Crystal, Space group, System, Method, Result, measured
Cr₂HfTiN₄ (chromium hafnium titanium nitride), P2/m, -, DFT-PBE, formation energy from the elements -1.10 eV per atom, -
Ca₃Ga intermetallic, Fm3̄m, -, DFT-r2SCAN, a 7.856 Å; mass density 2.602 g/cm3; ⟨dNN⟩ 3.402 Å; min. Ca–1NN distance 3.402 Å; distance from Ca to its farthest first-shell neighbor 3.402 Å, -
bismuth chloride (BiCl₃), -, "two-dimensional structure, uniaxial strain of -0.8% in the sheet plane, transverse to the shortest primitive vector", DFT (LDA), electron affinity χ 4.51 eV, -
InGa4AsSb4, R3m, +0.5% biaxial strain in the (11-20) plane, DFT-PBE, calculated band gap 0.00 eV, -
ordered In₀.₂₅Al₀.₇₅N, P3m1, -, DFT-PBEsol, me* 0.26 m0, -
In₂AlTe₂S₂, P3m1, at p = 3 GPa, PBE+D3(BJ), V/N 25.8 Å^3/atom, -
Co₂NiAl intermetallic, I4/mmm, +0.75% [100]/[001] shear strain, DFT-PBEsol, N(E) within ~0.2 eV of EF 1.162 states/eV per atom; average vF 2.284 10⁵ m/s; spin polarisation near the Fermi level -63.84 %; maximum site-projected spin moment 1.175 μ_B; ΔE vs. the undeformed cell 0.265 meV per atom; shearing stress 1.030 GPa, -
calomel (mercurous chloride), -, -, r2SCAN+D3(BJ), formation energy from the elements -0.71 eV per atom, formation enthalpy = -265.22 kJ/mol for Hg2Cl2 (298 K)